Pd12SbSc3 (space group P4/mmm, tetragonal), neutral antisite Sc on the Pd sublattice (ScPd) (site 4 of 5), relative to the pure elements, supercell of 32 atoms by r2SCAN -> E_f -0.08 eV